DFT results

Crystal; System; Functional; Remark; Transition level below conduction band (+1/0) [eV]; Transition level above valence band (+1/0) [eV]
nitrogen-on-oxygen substitutional defect in InGaZnO4 (amorphous); at an O site originally bonded to In at 2.05 Å, In at 2.06 Å, In at 2.12 Å; HSE06; "a learned potential made the glass; not checked against measurements, and a related check on crystals missed; a single hole may be bound too weakly; one site in one model; includes a lasting rearrangement of the glass"; 1.17; 1.23